Mg8CuAu2 in #12
functional: r²SCAN
plasma frequency: 6.21 eV
rms Fermi velocity: 9.77 ×10⁵ m/s
resistivity times mean free path: 13.1 ×10⁻¹⁶ Ω m²
lowest plasma frequency: 5.34 eV
highest plasma frequency: 6.61 eV
resistivity times mean free path along best axis: 11.5 ×10⁻¹⁶ Ω m²

Hf2CuAs in P21/m
functional: r²SCAN
plasma frequency: 3.98 eV
rms Fermi velocity: 4.54 ×10⁵ m/s
resistivity times mean free path: 14.5 ×10⁻¹⁶ Ω m²
lowest plasma frequency: 2.61 eV
highest plasma frequency: 5.51 eV
resistivity times mean free path along best axis: 7.44 ×10⁻¹⁶ Ω m²

CsTl2Bi in #59
functional: r2SCAN+rVV10
plasma frequency: 1.00 eV
rms Fermi velocity: 4.77 ×10⁵ m/s
resistivity times mean free path: 247 ×10⁻¹⁶ Ω m²
lowest plasma frequency: 0.59 eV
highest plasma frequency: 1.22 eV
resistivity times mean free path along best axis: 190 ×10⁻¹⁶ Ω m²

BaRuZnP in P4/nmm
functional: r²SCAN
plasma frequency: 3.80 eV
rms Fermi velocity: 5.44 ×10⁵ m/s
resistivity times mean free path: 21.1 ×10⁻¹⁶ Ω m²
lowest plasma frequency: 1.56 eV
highest plasma frequency: 4.52 eV
resistivity times mean free path along best axis: 15.3 ×10⁻¹⁶ Ω m²

PaPdSi in #156
functional: r²SCAN
plasma frequency: 2.70 eV
rms Fermi velocity: 2.36 ×10⁵ m/s
resistivity times mean free path: 17.8 ×10⁻¹⁶ Ω m²
lowest plasma frequency: 2.00 eV
highest plasma frequency: 3.71 eV
resistivity times mean free path along best axis: 9.93 ×10⁻¹⁶ Ω m²

SrAgZn2Ge in #44
functional: r²SCAN
plasma frequency: 5.31 eV
rms Fermi velocity: 8.36 ×10⁵ m/s
resistivity times mean free path: 15.3 ×10⁻¹⁶ Ω m²
lowest plasma frequency: 4.63 eV
highest plasma frequency: 6.42 eV
resistivity times mean free path along best axis: 12.3 ×10⁻¹⁶ Ω m²

Pt4Cu3Ge in #139
functional: r²SCAN
plasma frequency: 6.30 eV
rms Fermi velocity: 7.93 ×10⁵ m/s
resistivity times mean free path: 10.2 ×10⁻¹⁶ Ω m²
lowest plasma frequency: 5.73 eV
highest plasma frequency: 7.32 eV
resistivity times mean free path along best axis: 7.81 ×10⁻¹⁶ Ω m²

CuNi6S8 in #148
functional: r²SCAN
plasma frequency: 1.39 eV
rms Fermi velocity: 1.93 ×10⁵ m/s
resistivity times mean free path: 53.0 ×10⁻¹⁶ Ω m²
lowest plasma frequency: 1.20 eV
highest plasma frequency: 1.48 eV
resistivity times mean free path along best axis: 48.3 ×10⁻¹⁶ Ω m²

Y3Rh in #62
functional: r²SCAN
plasma frequency: 1.90 eV
rms Fermi velocity: 2.02 ×10⁵ m/s
resistivity times mean free path: 30.4 ×10⁻¹⁶ Ω m²
lowest plasma frequency: 1.85 eV
highest plasma frequency: 2.00 eV
resistivity times mean free path along best axis: 28.2 ×10⁻¹⁶ Ω m²

TaPd4Cu in C2/m
functional: r²SCAN
plasma frequency: 4.06 eV
rms Fermi velocity: 4.74 ×10⁵ m/s
resistivity times mean free path: 14.9 ×10⁻¹⁶ Ω m²
lowest plasma frequency: 3.91 eV
highest plasma frequency: 4.28 eV
resistivity times mean free path along best axis: 12.9 ×10⁻¹⁶ Ω m²

TmRh2Ge2 in #139
functional: r²SCAN
plasma frequency: 4.16 eV
rms Fermi velocity: 4.84 ×10⁵ m/s
resistivity times mean free path: 16.2 ×10⁻¹⁶ Ω m²
lowest plasma frequency: 3.51 eV
highest plasma frequency: 5.23 eV
resistivity times mean free path along best axis: 11.5 ×10⁻¹⁶ Ω m²

TiRuRhZn in P4mm
functional: r²SCAN
plasma frequency: 4.61 eV
rms Fermi velocity: 4.86 ×10⁵ m/s
resistivity times mean free path: 12.2 ×10⁻¹⁶ Ω m²
lowest plasma frequency: 4.43 eV
highest plasma frequency: 4.70 eV
resistivity times mean free path along best axis: 11.8 ×10⁻¹⁶ Ω m²

ScRhCuGa in #216
functional: r²SCAN
plasma frequency: 5.61 eV
rms Fermi velocity: 5.80 ×10⁵ m/s
resistivity times mean free path: 9.26 ×10⁻¹⁶ Ω m²

TaNb2Rh in #131
functional: r²SCAN
plasma frequency: 3.75 eV
rms Fermi velocity: 4.36 ×10⁵ m/s
resistivity times mean free path: 15.9 ×10⁻¹⁶ Ω m²
lowest plasma frequency: 3.73 eV
highest plasma frequency: 3.76 eV
resistivity times mean free path along best axis: 15.4 ×10⁻¹⁶ Ω m²

Nb3PSe3 in #176
functional: r²SCAN
plasma frequency: 2.02 eV
rms Fermi velocity: 2.72 ×10⁵ m/s
resistivity times mean free path: 34.9 ×10⁻¹⁶ Ω m²
lowest plasma frequency: 1.62 eV
highest plasma frequency: 2.64 eV
resistivity times mean free path along best axis: 21.4 ×10⁻¹⁶ Ω m²

Hf2Ni2Al in #65
functional: r²SCAN
plasma frequency: 4.63 eV
rms Fermi velocity: 4.56 ×10⁵ m/s
resistivity times mean free path: 11.1 ×10⁻¹⁶ Ω m²
lowest plasma frequency: 3.28 eV
highest plasma frequency: 5.72 eV
resistivity times mean free path along best axis: 7.65 ×10⁻¹⁶ Ω m²

Ca5Ga6 in #65
functional: r²SCAN
plasma frequency: 3.37 eV
rms Fermi velocity: 4.42 ×10⁵ m/s
resistivity times mean free path: 20.9 ×10⁻¹⁶ Ω m²
lowest plasma frequency: 1.93 eV
highest plasma frequency: 4.41 eV
resistivity times mean free path along best axis: 13.3 ×10⁻¹⁶ Ω m²

Ni3CuC in #221
functional: r²SCAN
plasma frequency: 3.46 eV
rms Fermi velocity: 2.96 ×10⁵ m/s
resistivity times mean free path: 13.3 ×10⁻¹⁶ Ω m²
spin polarisation of current: 33 %

Ba3La3YTe8 in R-3m
functional: r2SCAN+rVV10
plasma frequency: 2.59 eV
rms Fermi velocity: 5.50 ×10⁵ m/s
resistivity times mean free path: 40.5 ×10⁻¹⁶ Ω m²
lowest plasma frequency: 2.57 eV
highest plasma frequency: 2.60 eV
resistivity times mean free path along best axis: 40.2 ×10⁻¹⁶ Ω m²

ordered Mg0.5Zn1.5Ag3 in #11
functional: r²SCAN
plasma frequency: 7.59 eV
rms Fermi velocity: 11.7 ×10⁵ m/s
resistivity times mean free path: 10.4 ×10⁻¹⁶ Ω m²
lowest plasma frequency: 7.05 eV
highest plasma frequency: 8.15 eV
resistivity times mean free path along best axis: 9.19 ×10⁻¹⁶ Ω m²

Ti4CrCo3 in P4/mmm
functional: r²SCAN
plasma frequency: 3.58 eV
rms Fermi velocity: 3.53 ×10⁵ m/s
resistivity times mean free path: 14.3 ×10⁻¹⁶ Ω m²
lowest plasma frequency: 2.64 eV
highest plasma frequency: 3.97 eV
resistivity times mean free path along best axis: 11.6 ×10⁻¹⁶ Ω m²

Ca3Cu2In3 in #12
functional: r²SCAN
plasma frequency: 4.65 eV
rms Fermi velocity: 6.42 ×10⁵ m/s
resistivity times mean free path: 15.6 ×10⁻¹⁶ Ω m²
lowest plasma frequency: 3.68 eV
highest plasma frequency: 5.34 eV
resistivity times mean free path along best axis: 11.8 ×10⁻¹⁶ Ω m²

La3NiPt2Zn3 in #189
functional: r²SCAN
plasma frequency: 3.56 eV
rms Fermi velocity: 3.71 ×10⁵ m/s
resistivity times mean free path: 15.6 ×10⁻¹⁶ Ω m²
lowest plasma frequency: 3.03 eV
highest plasma frequency: 4.44 eV
resistivity times mean free path along best axis: 10.1 ×10⁻¹⁶ Ω m²

BaNi2Sb2 in P21/m
functional: r²SCAN
plasma frequency: 3.74 eV
rms Fermi velocity: 4.19 ×10⁵ m/s
resistivity times mean free path: 15.6 ×10⁻¹⁶ Ω m²
lowest plasma frequency: 2.00 eV
highest plasma frequency: 4.41 eV
resistivity times mean free path along best axis: 11.6 ×10⁻¹⁶ Ω m²